According to r²SCAN with HSE06 band edges, nickel in an interstitial position (Ni_i) in Al7N8Sc in Cm (ordered phase of the alloy) (remark: a lower state may be missing; less sure for a partly filled d or f shell; an unsure finite-size correction; the carriers may be the host's own; a charge may not be stable; the host's gap may be too narrow) has a (3+/2+) level relative to the valence band maximum of 0.38 eV and a (3+/2+) level's depth below the conduction band minimum of 4.96 eV.